First-principles data

* GaAs(111)A [F4̄3m] with a GaP(111)B [F4̄3m] overlayer, lattice match 3: r²SCAN+rVV10 with HSE06 band edges (remark: not checked against measurements) valence-band edge of GaP above that of GaAs -0.53 eV, conduction-band edge of GaP above that of GaAs 0.37 eV
* P63/mmc Ti2AlN(0001) on Fd-3m ZnAl2O4(111): r²SCAN+rVV10 minimum distance across the interface d_min 2.07 angstrom
* CaPdF₆(011̄2) [R3̄] with a Pd₄Se(100) [P4̄2₁c] overlayer: r²SCAN+rVV10 minimum distance across the interface d_min 2.13 angstrom, interface dipole -2.77 eV
* Zn₀.₆₂₅Mg₀.₃₇₅Te/In₀.₁₈₇₅Al₀.₈₁₂₅Sb interface grown on InP₀.₅₆₂₅Sb₀.₄₃₇₅(110): HSE06 + SOC valence-band edge of Zn₀.₆₂₅Mg₀.₃₇₅Te above that of In₀.₁₈₇₅Al₀.₈₁₂₅Sb -0.804 eV, theoretical band gap E_g of Zn₀.₆₂₅Mg₀.₃₇₅Te 2.273 eV, theoretical band gap E_g of In₀.₁₈₇₅Al₀.₈₁₂₅Sb 1.358 eV
* Al0.875Ga0.125As0.625P0.375/GaAs on GaAs(110): HSE06 + SOC conduction-band edge of GaAs above that of Al₀.₈₇₅Ga₀.₁₂₅As₀.₆₂₅P₀.₃₇₅ -0.042 eV, valence-band edge of Al₀.₈₇₅Ga₀.₁₂₅As₀.₆₂₅P₀.₃₇₅ above that of GaAs -0.631 eV, theoretical band gap E_g of Al₀.₈₇₅Ga₀.₁₂₅As₀.₆₂₅P₀.₃₇₅ 1.978 eV, theoretical band gap E_g of GaAs 1.304 eV
* InGaAs₂(112) [P4̄m2] [zincblende (110)] with an AlInAs₂(100) [P4̄m2] [zincblende (110)] overlayer, lattice match 3: DFT-HSE06 (remark: not checked against measurements) valence-band edge of AlInAs₂ above that of InGaAs₂ -0.23 eV, conduction-band edge of AlInAs₂ above that of InGaAs₂ 0.60 eV
* Fm-3m Mg2Si(111) on F-43m ZnSe(110): r²SCAN+rVV10 ideal work of separation 0.66 J m⁻², minimum distance across the interface d_min 2.52 angstrom, interface dipole -1.54 eV
* ZrOs2 on AlN(000-1): r²SCAN with HSE06 band edges (remark: this method failed its lab check) Schottky barrier to the conduction band 1.89 eV, Schottky barrier to the valence band 3.72 eV
* Y₂O₃(110) [Ia3̄] with a Ti₅Si₃(101̄0) [P6₃/mcm] overlayer: r²SCAN+rVV10 minimum distance across the interface d_min 1.92 angstrom, interface dipole 2.63 eV
* BaSnO₃(100) [Pm3̄m] with a Ta₂Se(001) [P4/nmm] overlayer: r²SCAN+rVV10 minimum distance across the interface d_min 3.02 angstrom, interface dipole -1.19 eV
* In0.9375Ga0.0625As0.9375Sb0.0625/Al0.25Ga0.75Sb on GaSb(001): HSE06 + SOC conduction-band edge of Al₀.₂₅Ga₀.₇₅Sb above that of In₀.₉₃₇₅Ga₀.₀₆₂₅As₀.₉₃₇₅Sb₀.₀₆₂₅ 1.102 eV, valence-band edge of In₀.₉₃₇₅Ga₀.₀₆₂₅As₀.₉₃₇₅Sb₀.₀₆₂₅ above that of Al₀.₂₅Ga₀.₇₅Sb -0.395 eV, theoretical band gap E_g of In₀.₉₃₇₅Ga₀.₀₆₂₅As₀.₉₃₇₅Sb₀.₀₆₂₅ 0.173 eV, theoretical band gap E_g of Al₀.₂₅Ga₀.₇₅Sb 0.880 eV
* R-3m RbNdS2(0001) on I4/mmm Ba2ZnN2(110): r²SCAN+rVV10 ideal work of separation 0.21 J m⁻², minimum distance across the interface d_min 3.14 angstrom, interface dipole -0.56 eV
* In₀.₃₇₅Al₀.₆₂₅As₀.₉₃₇₅Sb₀.₀₆₂₅/AlAs₀.₃₁₂₅P₀.₄₃₇₅Sb₀.₂₅ interface grown on In₀.₂₅Ga₀.₇₅As(001): HSE06 + SOC conduction-band edge of AlAs₀.₃₁₂₅P₀.₄₃₇₅Sb₀.₂₅ above that of In₀.₃₇₅Al₀.₆₂₅As₀.₉₃₇₅Sb₀.₀₆₂₅ -0.198 eV, valence-band edge of In₀.₃₇₅Al₀.₆₂₅As₀.₉₃₇₅Sb₀.₀₆₂₅ above that of AlAs₀.₃₁₂₅P₀.₄₃₇₅Sb₀.₂₅ 0.116 eV, theoretical band gap E_g of In₀.₃₇₅Al₀.₆₂₅As₀.₉₃₇₅Sb₀.₀₆₂₅ 1.566 eV, theoretical band gap E_g of AlAs₀.₃₁₂₅P₀.₄₃₇₅Sb₀.₂₅ 1.484 eV
* LiZnP(110) [F4̄3m] with a ZrIr₃(110) [Pm3̄m] overlayer: r²SCAN+rVV10 (remark: this method failed a lab check: work of separation) ideal work of separation 3.35 J m⁻²
* Br as an interstitial at the interface of Si0.75Ge0.25 on Si(110), 1.19×10¹⁴ per cm²: DFT-r2SCAN (remark: another sort of site lies lower; the alloy is an ordered stand-in) energy for Si-site substitution in the Si₀.₇₅Ge₀.₂₅ interior with respect to the main interfacial site -0.21 eV, energy difference, bulk interstitial in Si₀.₇₅Ge₀.₂₅ minus principal interface site -0.02 eV
* Y₃Si₅ on top of Si(111), with interfacial La: r²SCAN with HSE06 band edges (remark: this method failed its lab check) Schottky barrier to the conduction band 0.24 eV, Schottky barrier to the valence band 0.88 eV